DFT results

HLE17 run on Y3PSb2 [I4/mmm], (100) surface plane, 4.2 Å thick film finished: ionization potential = 5.04 eV
MS2 run on Al2CO (aluminium monoxycarbide) [I-42d], nitrogen atom occupying an oxygen lattice site, 1/8 substitution finished: calculated widest gap near the Fermi level = 2.221 eV, calculated gap between filled and empty levels = 0.000 eV
r2SCAN+SOC run on HfZr2MoC4 [R3m], (11-20) surface, 4.8 Å film (remark: doubtful) finished: density of states within about 0.2 eV of the Fermi level = 0.453 states/eV per atom
DFT-PBEsol run on HfTa2C2 [Immm] finished: density of states within about 0.2 eV of the Fermi level = 0.302 states/eV per atom, shear modulus (Hill average) = 145.1 GPa, Young's modulus (Hill average) = 360.0 GPa, Poisson's ratio (Hill average) = 0.241, longitudinal speed of sound in a polycrystal = 5.522 km/s, transverse speed of sound in a polycrystal = 3.227 km/s
DFT-r2SCAN run on Sr8Ca [I4/mmm], (110) surface plane, 17.6 Å thick film finished: surface energy = 0.37 J/m²
DFT-HSE06 run on MgCoAs [Pnma] finished: calculated band gap = 0.00 eV
DFT-HSE06 run on LaCoAl [Pbcm], (100) surface, 16.7 Å film finished: calculated band gap = 0.00 eV
TPSS run on InGaAlN3 [P3m1], neutral Al vacancy, 24-atom cell (remark: doubtful: the moment doesn't fit the electron count, so bands are partly filled on this k-mesh) finished: net spin moment of the cell = 1.95 μB, largest spin moment on one atom = 0.438 μB
optB88-vdW run on Cu3AlTe4 [I-42m], neutral aluminum vacancy, 32-atom simulation cell, with respect to the elemental phases (remark: doubtful: it includes the strain energy of another functional's geometry) finished: defect formation energy = 2.44 eV
DFT-HSE06 run on Sr4Ca3Au2 [C2/m], neutral interstitial nitrogen, 27-atom simulation cell finished: density of states within about 0.4 eV of the Fermi level = 0.667 states/eV per atom
DFT-HSE06 run on Cd3SeTe2 [Cc], bromine atom occupying a selenium lattice site, 1/6 substitution finished: calculated widest gap near the Fermi level = 1.327 eV, calculated gap between filled and empty levels = 0.000 eV
DFT (LDA) run on MgY2Sc [P4mm], (110) surface plane, 14.9 Å thick film finished: work function = 3.33 eV
vdW-DF-cx run on Y2SSe2 [Cmcm], tellurium atom occupying a sulfur lattice site, 1/6 substitution finished: calculated widest gap near the Fermi level = 0.466 eV, calculated gap between filled and empty levels = 0.466 eV
BEEF-vdW run on CuFeI4 [C2], manganese atom occupying an iron lattice site, 1/6 substitution finished: net spin moment of the cell = 0.998 μB, largest spin moment on one atom = 4.090 μB
DFT-r2SCAN run on zirconium sulfocarbide MAX phase, (11-20) surface plane, 5.1 Å thick film finished: density of states within about 0.2 eV of the Fermi level = 0.455 states/eV per atom
DFT-PBEsol run on Co3PtNi3 [P6_3/m] finished: volume = 11.2 Å³ per atom
DFT (LDA) run on Hf4Co7Ge6 [Im-3m], lanthanum atom occupying a hafnium lattice site, 1/8 substitution (remark: doubtful: it includes the strain energy of another functional's geometry) finished: substitution energy = 1.63 eV
DFT (LDA) run on Fe2Pt3 [Fdd2], (100) surface, 6.9 Å film (remark: doubtful: it includes the strain energy of another functional's geometry) finished: surface energy = 2.07 J/m²
DFT-PBEsol run on Sr2Ag2PBi [P3m1], neutral strontium vacancy (site 2 of 2), 24-atom simulation cell, with respect to the elemental phases finished: defect formation energy = 2.58 eV
DFT-HSE06 run on TaNiSi [P-62m], (10-10) surface, 15.9 Å film finished: calculated band gap = 0.00 eV
DFT-r2SCAN run on Sc6ZnAl5 [Cmmm] finished: lattice constant a = 4.752 Å, lattice constant b = 14.26 Å, lattice constant c = 6.753 Å
vdW-DF-C09 run on RhCu4Al5 [P4/m], (110) surface plane, 4.6 Å thick film finished: work function = 4.10 eV
DFT-r2SCAN run on GaAsS3Se [P1] finished: lattice constant a = 5.677 Å, lattice constant b = 5.791 Å, lattice constant c = 6.075 Å
N12 run on Mg2PdSn2 [I41/amd], (001) surface, 9.8 Å film finished: surface energy = 0.82 J/m²
DFT-r2SCAN run on Y8Ge5Te [I-4], nickel atom occupying a germanium lattice site (site 1 of 2), 1/10 substitution finished: lattice constant a = 8.879 Å, lattice constant c = 8.905 Å, mean distance from the doped site to its 8 nearest neighbours = 2.980 Å, change in volume per atom = -0.397 %
DFT-r2SCAN run on Pb4Hf2Ti2SeO11 [P1], close dopant pair (remark: doubtful: two programs disagree under PBEsol) finished: interaction energy of the pair (negative for attraction) = -1.144 eV
DFT-HSE06 run on WCo5Al4 [P4/mmm], (110) surface plane, 5.9 Å thick film finished: calculated band gap = 0.00 eV
HISS run on CaMnIrGe2 [I-4m2], (100) surface plane, 4.0 Å thick film finished: work function = 3.59 eV
r2SCAN+D3(BJ) run on Hf3S2Se3Te [Cm], sheet, 1 ML finished: ionization potential = 5.36 eV
DFT-HSE06 run on β-MoSi2 [P6222] finished: calculated widest gap near the Fermi level = 0.565 eV, calculated gap between filled and empty levels = 0.565 eV
HSE12s run on Cd6S2Se3Te [P31m], (10-10) surface plane, 6.4 Å thick film finished: calculated band gap = 2.69 eV
DFT-HSE06 run on AlB3N3As [Pm] finished: density of states within about 0.4 eV of the Fermi level = 0.124 states/eV per atom